Crystal & Space group & Functional & Average volume of sodium atoms by Bader partitioning [Å3] & Average volume of bismuth atoms by Bader partitioning [Å3] & Average volume of oxygen atoms by Bader partitioning [Å3] \\
\hline
Na₃BiO₃ & I4̄3m, No. 217 & DFT-r2SCAN & 8.8 & 27.8 & 18.9 \\